Computed values

crystal, system, theory, remark, result
"P replacing Si at the coincidence heterointerface of the tetragonal polymorph of MoSi2, (110) face, and the Ti-terminated (111) face of TiN", "solute coverage 1 atom per 0.71 nm², 4:9 coincidence cell, 0.1° rotation, TiN strained 0.9% and 0.6%", RPBE, "not checked against measurements; an idealized interface, with no sites tried inside the TiN", segregation energy from a substitutional site in bulk MoSi2 (negative if bound) (most stable site) -0.61 eV
Mo substituting for Si at the coincidence interface of tetragonal MoSi2(110) with β-Si3N4(0001), "substituting for Si 1.0 Å from the interface plane, one antisite atom per 0.53 nm², matched at 3:1 surface cells, rotated by 29.9°, Si3N4 strained by 3.1% and 2.8%", r²SCAN, "not checked against measurements; an idealized interface, with no sites tried inside the Si3N4", segregation energy from a substitutional site in bulk MoSi2 (negative if bound) -3.28 eV
Mg_Si at the (112)[1-10] symmetric tilt grain boundary in C11b MoSi2, area per solute atom of 0.82 nm², r²SCAN, not checked against measurements; the solute relaxes over 1 Å off that site, segregation energy from a substitutional site in bulk MoSi2 (negative if bound) (most stable site) -0.50 eV
Mo substituting for Si at the metastable form of the coincidence interface of tetragonal MoSi2(110) with O-terminated α-quartz SiO2(0001), "1 antisite/1.59 nm², 9:7 surface-cell match, twist angle 19°, strain in SiO2 of 4.4% and 4%", GGA-PBEsol, "not checked against measurements; an idealized interface, with no sites tried inside the SiO2; the partner has distorted; the clean interface may be only metastable", segregation energy from a substitutional site in bulk MoSi2 (negative if bound) (most stable site) -3.12 eV
S substituting for Mo at the coincidence interface of tetragonal MoSi2(110) with Ta-terminated WC-type TaN(0001), "one solute atom per 0.71 nm², matched at 4:9 surface cells, rotated by 0.1°, TaN strained by 2.8% and 2.5%", RPBE, "not checked against measurements; an idealized interface, with no sites tried inside the TaN; the solute relaxes over 1 Å off that site", segregation energy from a substitutional site in bulk MoSi2 (negative if bound) (most stable site) -3.04 eV
Cl substituting for Mo at the coincidence interface of tetragonal MoSi2(110) with bcc Ta(110), "solute coverage 1 atom per 1.06 nm², 3:7 coincidence cell, 24.7° rotation, Ta strained 1.4% and -3.1%", RPBE, "not checked against measurements; an idealized interface, with no sites tried inside the Ta; a lower, rearranged form isn't counted", segregation energy from a substitutional site in bulk MoSi2 (negative if bound) (most stable site) -2.64 eV
S substituting for Si at the coincidence interface of tetragonal MoSi2(110) with Ru(0001), "substituting on the most open Si site, one solute atom per 1.24 nm², matched at 7:19 surface cells, rotated by 4.2°, Ru strained by 1.6% and 1.3%", r²SCAN, "not checked against measurements; an idealized interface, with no sites tried inside the Ru", segregation energy from a substitutional site in bulk MoSi2 (negative if bound) -0.71 eV
S substituting for Si at the coincidence interface of tetragonal MoSi2(110) with Ti(0001), "substituting on the most open Si site, one solute atom per 0.71 nm², matched at 4:9 surface cells, rotated by 0.1°, Ti strained by 2.8% and 2.5%", r²SCAN, "not checked against measurements; an idealized interface, with no sites tried inside the Ti; a lower structure may exist; a lower, rearranged form isn't counted", segregation energy from a substitutional site in bulk MoSi2 (negative if bound) -1.31 eV